First-principles data

Crystal  Space group  Theory  Remark  Formation energy [eV/atom]
MgCdS2  R-3m  PET-OMAD-S (machine-learned potential)  -  -0.8
tetragonal Ni₂PdTiGe₂  P4mm, tetragonal  SCAN  doubtful: it includes the strain energy of another functional's geometry  -0.5
SrAl2S4  I422  DFT (r2SCAN)  -  -1.7
tetragonal Ga₂Sr₃O₆  I4/mmm, tetragonal  DFT (LDA)  -  -2.8
trigonal HgPb₅Se₃Te₃  P3m1, trigonal  PET-MAD-S 1.6 (machine-learned potential)  -  -0.5
CsRbK2OI2  I4mm  SCAN+rVV10  -  -1.6
tetragonal AlCoCaSi₂  I-4m2, tetragonal  RPA@r2SCAN  -  -0.4
rhombohedral Al₂Ga₅P₄As₃  R3m, rhombohedral  PET-OMAD-S (machine-learned potential)  -  -0.4
tetragonal AlPtCa  P4/nmm, tetragonal  r2SCAN+SOC  -  -1.0
AgPSnS4  Imma  DFT (PBEsol)  -  -0.2
trigonal CaBaLi₂Sb₂  P-3m1, trigonal  RPA@r2SCAN  -  -1.1
orthorhombic Ga₂IrSc  Cmcm, orthorhombic  r2SCAN+D3(BJ)-ATM  -  -0.8